Formula & Symmetry & System & Method & Remark & Result \\
\hline
t-Hf0.5Zr0.5O2:Lu (P42/nmc) with 6.25% Lu on the cation sublattice and 1.56% charge-compensating V_O on the O sublattice & - & polar-phase (001) in-plane lattice, ε∥ = 0%, this phase in its lowest-energy epitaxial orientation, single quasirandom Hf15Zr15Lu2O63 supercell & HSE06 on r2SCAN+rVV10 geometries & not checked against measurements; the tetragonal cell is distorted, and is tetragonal only on average & offset of the highest occupied level from that of the polar Pca2_1 film, aligned at the anions -0.10 eV; conduction band minimum relative to that of the polar Pca21 film (aligned at the anions) 0.73 eV \\
AlN(10-10), with one OH on each top Al and one H on each top N & - & surface O atom (bonded to H and Al, and to In of the adsorbate; donating an H bond to O; level with the adsorbate-free surface's top heavy atom) beside the adsorbed product of the step O-H* + InMe3 → O-InMe2* + CH4, coverage 1.08 per nm² & r2SCAN ΔSCF on r2SCAN+rVV10 geometries & its lab check passed, but had no case like this; the surface is metastable, as it has a lower form; the product may have lower forms & O 1s core-level binding energy (CLBE, from the surface's pre-adsorption vacuum level, aligned to one measured peak) 536.98 eV \\
adsorbate-free Mo (110) facet & - & N atom (in C4H12N2Ti; bonded to 2 C and Ti) of the adsorbed product of the step Ti(NMe2)3* → Ti(NMe2)2* + NMe2* (earlier: Ti(NMe2)4 dissociates at its bond to NMe2), at a coverage of 0.89/nm² & r2SCAN ΔSCF on r2SCAN+rVV10 geometries & its lab check passed, but had no case like this; the product may have lower forms; the hole is probably overscreened in this small cell & N 1s BE (vs. EF, one-point calibration to experiment) 397.90 eV \\
rock salt GaN with Zn on 12.5% of the cation sites and Sn on 12.5% of the cation sites & - & stress-free, one quasi-random Ga36Zn6Sn6N48 cell & r2SCAN+rVV10 & - & effective coordination number of N 5.9; average bond length of N 2.131 Å \\
amorphous Si2N2O with surface concentrations [NH2] = 1.7 nm⁻², [OH] = 3.4 nm⁻² and [NH] = 3.4 nm⁻² & - & etch step (*N)(*O)2Si(NH2) + HF(g) → (*N)(*O)SiF(NH2) + *OH (HF breaking the Si-O back bond), reacting Si: initial d(Si-O) = 1.63, 1.64 Å, d(Si-N) = 1.71, 1.72 Å, 1.63 Å bond broken, 1.18 nm² supercell & r2SCAN+rVV10 & this method missed its lab check on barriers; its edge-sharing tetrahedra may be unusually reactive; one patch of a glass that a learned potential made; one site of one small amorphous model; the surface is metastable, as it has a lower form & forward barrier from the adsorbed state 1.05 eV; energy of the transition state with respect to the infinitely separated reactants 0.06 eV; activation energy of the reverse reaction 0.42 eV \\
Si0.5Ge0.5(100)-(2×1) surface, each dimer atom capped by one Cl & - & etch step (*Ge)SiCl3 + Cl(g) → *Ge• + SiCl4(g) (Cl• breaking the last Si-Ge back bond, from the Si side; once the site has reacted with 2 Cl2), at a site where one Si atom starts bonded to Cl at 2.07, Cl at 2.07, Cl at 2.09, Cl at 2.68, Ge at 2.55 Å, 1.22 nm² cell & r2SCAN+rVV10 & this method missed its lab check on barriers; includes the strain of a crowded layer; one random arrangement of the alloy; semilocal DFT tends to lower or remove radicals' barriers; without the halogen atom's spin-orbit coupling & ETS − E_separated reactants -0.01 eV \\
HfZrO4 & No. 7 & nitrogen–fluorine defect pair (NO–FO), polar orthorhombic phase, Hf and Zr in alternate (001) planes, charge +1, spin 1/2, on the O site with 1 Hf and 2 Zr at a mean 2.11 Å and the O site with 2 Hf and 1 Zr at a mean 2.11 Å, about C1 symmetry, nucleus: Zr with 6 O at 2.03 to 2.30 Å and 1 N at 2.22 Å, 2.22 Å from the atom with the most spin & HSE06 & this charge is never the stable one; the sign means little, as η is near 1 & e²qQ/h (⁹¹Zr) 16.6 MHz; asymmetry parameter η 0.94 \\
reaction Al(CH3CH(CH2)CH3)3* → Al(CH3CH(CH2)CH3)2* + CH3CH(CH2)CH3* on Al-terminated θ-CuAl2(001) & - & - & optB88-vdW//rev-vdW-DF2 & the same calculation in rev-vdW-DF2 missed its lab check; no saddle, as the path falls straight to the products & activation energy along the proposed path, from the adsorbed reactant 0.32 eV; highest energy on the proposed pathway, relative to the vapor-phase reactant -1.13 eV \\
5-atom Al cluster on bare C54 TiSi2, (001) face & - & lowest-energy geometry found, no chemical reaction with the support & PBEsol & the same calculation in r2SCAN+rVV10 missed its lab check; rests on an intact structure that is metastable against reacting with the surface; the thin slab distorts; the surface is metastable, as it has a lower form & Eb/n relative to isolated adatoms (positive = attractive) 0.45 eV; ΔE for detaching one adatom to infinite separation on the surface 0.48 eV \\
polar Pca2_1 ZrO2(111) slab between the (0001) faces of two ruthenium electrodes shorted together & - & 6 cation planes thick, hcp Ru strained to fit the film, abrupt single-domain model, polarization counted from cubic fluorite, with 1/2 N added for each outermost cation at its top interface, polarized away from the top interface & PBEsol on r2SCAN+rVV10 geometries & not checked against measurements & out-of-plane E-field in the film (negative if depolarizing) -0.2 MV/cm \\
TiB2 & No. 191 & manganese hopping between interstitial positions & r2SCAN & - & Bader charge on Mn in the most stable configuration -0.01 e; Mn magnetic moment in the lowest-energy configuration 0.71 μB; defect-induced volume change upon relaxation, lowest-energy state 16.4 Å^3; shortest Mn-Ti distance in the lowest-energy state 1.79 Å; shortest Mn-B distance in the lowest-energy state 1.94 Å \\
product complex of the gas-phase ligand exchange Ir(hfac)(CO)2 + BH3 → IrH(CO)2 + BH2OC(CF3)(CHC(CF3)(O)) & - & singlet; hfac: hexafluoroacetylacetonate & ωB97X-D3(BJ) & - & B–O distance (bond formed in the reaction) 1.47 Å; boron-oxygen bond order from Mayer analysis for the bond that the reaction forms 1.50 \\
C & Fd-3m & N on C's site next to S on C's site, charge 0, spin 1/2, about Cs symmetry, nucleus: C with 4 C at 1.53 to 1.57 Å, 2.89 Å from the atom with the most spin, mean of 2 alike & r2SCAN on HSE06 geometries & this charge is never the stable one & net spin within the atom's Voronoi cell 0.009 electrons \\
reaction MoH2(NH3)Cp2* → MoH2Cp2* + NH3* on Mo/N-terminated β-Mo2N(001) & - & - & harmonic transition-state theory on rev-vdW-DF2 & this method missed its lab check on barriers; an adsorbate's ring lies on the surface, and has nearly left its metal; the program warned about an electronic state; the barrier may be far too high, as the path may not begin at the reactant's lowest pose & log10 of the site-normalized backward rate constant in s⁻¹ at unit coverages, 300 °C -3.3 \\
α-cristobalite SiO2(101) with 4.9 single silanols per nm² & - & reaction O-P(NMe2)2* + H2O → O-P(NMe2)(OH)* + HNMe2 (co-reactant's ligand exchange; following O-H* + P(NMe2)3 → O-P(NMe2)2* + HNMe2; the grafted P is bonded to one O of the surface), 1.63 nm² cell & transition-state theory on rev-vdW-DF2//r2SCAN+rVV10 & r2SCAN+rVV10 missed its lab check on barriers; a higher saddle may lie on the way; a lower path may exist & common logarithm of the rate coefficient in s⁻¹ for reaction from the adsorbed state at T = 300 °C 0.7; common logarithm of the rate coefficient in s⁻¹ for reaction from the adsorbed state at T = 400 °C 2.6 \\
reaction Ir(C2H4)2(Cp)* → Ir(C2H4)2* + (Cp)* on Ir(211) precovered with 7.7 O per nm² & - & in-plane cell area 1.82 nm² & harmonic transition-state theory on rev-vdW-DF2 & this method missed its lab check on clean surfaces' barriers; the barrier may be too high, as the path starts above the reactants' lowest state; a lower path may have been missed; DFT didn't follow the whole path; may be too fast, as any rise to the separated fragments isn't counted & log10 of the rate constant of the forward reaction in s⁻¹ at 200 °C -1.1; log10 of the rate constant of the forward reaction in s⁻¹ at 300 °C 1.2; log10 of the rate constant of the forward reaction in s⁻¹ at 400 °C 2.8 \\
aq. H2O2 oxidation of Ga(OH)2(H2O)-AsH2 (Ga-As bond, GaAs cluster model) & - & stepwise oxidative pathway, 1 M etchant, 6 added explicit waters & ωB97M-V/SMD//B3LYP-D4 & this method missed its lab check; probably too high, as this functional overestimates saddles with a long O-O bond; the metal has fewer neighbors than in many solids, so may react far more easily than its film; the metal may hold too few waters; ωB97M-V's barriers on metals are below measured ones & free energy of activation ΔG_act (25 °C, max. rise from reactants or any prior minimum) 116.8 kJ mol⁻¹; log10 of the reaction rate per bond in 1/s from the Eyring equation at 25 °C with 1 M etchant -7.7 \\
reaction Cu(P(CH3)3)Cp(g) + 1/2 N2H4(g) → Cu(s) + CpH(g) + P(CH3)3(g) + 1/2 NHNH(g) & - & - & RPBE//rev-vdW-DF2 & this method missed its lab check, putting depositions too far uphill & reaction energy without zero-point or thermal corrections 0.25 eV; ΔG_rxn (200 °C, each gas at 1 bar) -0.50 eV; ΔG_rxn (300 °C, each gas at 1 bar) -0.63 eV; ΔG_rxn (400 °C, each gas at 1 bar) -0.76 eV \\
clean rutile SnO2 (110) surface & - & ordered monolayer of the carboxylic acid C7H6O2 (R-COOH → RCOO* + H*, R = phenyl, H* on a surface anion), coverage 2.33 molecules nm⁻², 1 per surface cell & rev-vdW-DF2 & this kind of calculation missed its lab check; sensitive to the slab's thickness; such tilts were far too large & chain tilt angle from the surface normal 16 degrees \\
deposition of solid W from gaseous W(C6H6)2 and CH3OH by W(C6H6)2 + 9 CH3OH → W + 9 CO + 12 CH4, with all other species gaseous & - & - & r2SCAN+rVV10//rev-vdW-DF2 & this method missed its lab check, putting depositions too far uphill & reaction energy without zero-point or thermal corrections -0.99 eV; ΔG_rxn (200 °C, each gas at 1 bar) -9.63 eV; ΔG_rxn (300 °C, each gas at 1 bar) -11.18 eV; ΔG_rxn (400 °C, each gas at 1 bar) -12.71 eV \\
β-Si3N4 & P63/m & Hg on Si's site, charge +1, spin 3/2, about C1 symmetry, nucleus: Si with 4 N at 1.71 to 1.75 Å, 4.2 Å from the atom with the most spin, mean of 2 alike & r2SCAN on HSE06 geometries & the ground state is unsure & net spin within the atom's Voronoi cell -0.003 electrons \\
the gas-phase reaction Ta(SiH3)F4 → Ta(SiH3)F3 + F & - & - & a collision-limit estimate on ωB97M-V//PBE0-D3(BJ) & not checked against measurements & upper-bound log10 k(p→∞) at 200 °C, with k in s⁻¹ -45.5; upper-bound log10 k(p→∞) at 300 °C, with k in s⁻¹ -34.5; upper-bound log10 k(p→∞) at 400 °C, with k in s⁻¹ -26.8 \\
C2/m β-Ga2O3 with 4.17% P-for-Ga substitution (1.6×10²¹ dopants per cm³) & - & periodically repeated neutral dopants, site with 4 O neighbors and point symmetry m, r2SCAN lattice constants of the pristine host, no SOC & LAK on r2SCAN geometries & not checked against measurements; another form is close in energy, and other methods may prefer it & change in VBM energy due to doping, with the host atom cores as reference 0.008 eV; valence-band-edge spectral weight after doping 80 %; P share of the VB edge 0.1 % \\
adsorbate-free Pt (111) facet & - & W atom (in C4O4W; bonded to 4 C, and to 4 Pt of the surface) of the adsorbed product of the step W(CO)5* → W(CO)4* + CO* (earlier: W(CO)6 dissociates at its bond to CO), at a coverage of 0.94/nm² & RPBE ΔSCF on r2SCAN+rVV10 geometries & its lab check passed, but had no case like this; the program warned about the relaxation's electronic state; its calibration, in a metal, may not carry over; the product may have lower forms; less sure for a transition metal in a compound & W 4f7/2 BE (vs. EF, one-point calibration to experiment) 31.05 eV \\
M-phase (P21/c) Hf0.5Zr0.5O2 (001) film with 6 layers of metal ions and vacuum on both sides & - & alternate Hf and Zr planes, 2×1 cell, no passivation, 2 Y for Hf and 1 V_O per 53 Å² of cell area, dopants in the innermost layers & r2SCAN+rVV10 & not checked against measurements & average effective coordination number (ECN) of yttrium atoms 6.8; average Y bond length 2.280 Å; mean Y Bader charge 2.25 e; smallest yttrium–yttrium spacing 5.07 Å; minimum Y–oxygen vacancy separation 2.03 Å; bond-vector change averaged over bonds far from the dopants 0.11 Å \\
CaTiO3 in the perovskite structure with 6 Sr and 6 Zr substituting for Ca and Ti, respectively, per 8 f.u. & - & space group P1, single quasi-random configuration, relaxed stress-free cell, referred to pseudocubic axes a ≤ b ≤ c & PBEsol on r2SCAN+rVV10 geometries & not checked against measurements & a-axis Born effective charge averaged over the Ca atoms 2.51 e; mean Ca BEC along b 2.50 e; site-averaged BEC of Ca along c 2.50 e; a-axis Born effective charge averaged over the Sr atoms 2.47 e; mean Sr BEC along b 2.49 e; site-averaged BEC of Sr along c 2.58 e \\
gaseous GaEt & - & name: ethylgallium & binary-encounter-Bethe (BEB) theory on G0W0 levels//ωB97X-D3(BJ) & not checked against measurements & electron collisional ionisation rate coefficient in a Maxwellian plasma with kT_e = 2 eV 7e-16 m³/s; electron collisional ionisation rate coefficient in a Maxwellian plasma with kT_e = 3 eV 3.8e-15 m³/s; electron collisional ionisation rate coefficient in a Maxwellian plasma with kT_e = 5 eV 1.9e-14 m³/s; electron collisional ionisation rate coefficient in a Maxwellian plasma with kT_e = 10 eV 8.1e-14 m³/s \\
polar orthorhombic (Pca21) ZrO2 with Ga on 6.25% of the cation sites and compensating vacancies on 1.56% of the O sites & - & clamped to the polar phase's (111) plane at -1% biaxial strain, in its own lowest orientation, one quasi-random Zr30Ga2O63 cell & HSE06 on r2SCAN+rVV10 geometries & not checked against measurements; the best-oriented polar phase is strongly distorted & calculated bandgap energy (counting any defect levels) 5.22 eV \\
TiTaN2 & I41/amd & Fe migration by the interstitial mechanism, an ordered alloy & r2SCAN & not checked against measurements & migration energy along [010] 0.71 eV; migration energy for three-dimensional diffusion 0.79 eV; dissolution energy of Fe at the rate-limiting saddle point (reference: bulk iron) 6.59 eV \\
wurtzite GaN & - & vacancy–aluminum defect pair (VN–AlGa), total spin moment of 1 μB in the +2 charge state and 0 μB in the +1 charge state & HSE06 + one-dimensional multiphonon theory & one charge is never the lowest (negative U); the pair isn't bound at some charges; such values missed their lab check badly, and real capture can be far faster & σp (direct multiphonon, 300 K, q = +1) 6.3e-20 cm²; σp (direct multiphonon, 150 K, q = +1) 7e-21 cm²; σp (direct multiphonon, 450 K, q = +1) 1.7e-19 cm²; nonradiative hole capture coefficient at 300 K, direct multiphonon emission, for a centre initially in charge state +1 6.3e-13 cm³/s; activation energy of the hole capture cross section near 300 K for charge state +1 0.07 eV \\
gas-phase formation of Hf(OH)4 and HCl from Hf(OH)3Cl and H2O by protonolysis & - & - & ωB97X-D3(BJ) & - & first reactant's reacting Hf–Cl bond length 2.37 Å; BO_Mayer(Hf–Cl) of the reacting bond in reactant 1 0.99; first reactant's Hirshfeld charge on hafnium 0.83 e; reacting H-O bond distance in reactant 2 0.96 Å; Mayer bond order of the reacting H-O bond in the second reactant 1.00 \\
aqueous [MoO(C3H2O4)(H2O)3] complex & - & distorted octahedral, singlet, ligand bound by 2 carboxyl O; ligand, in any protonation state: malonate & ωB97M-V/SMD//B3LYP-D4 with no outer waters & - & intrinsic atomic orbital (IAO) charge of the Mo atom 1.43 e; malonate ligand IAO charge -1.36 e; mean IAO partial charge on the H₂O ligands 0.17 e; IAO charge on the oxo ligand -0.58 e; partial charge on the most positive H atom from intrinsic atomic orbital analysis 0.443 e \\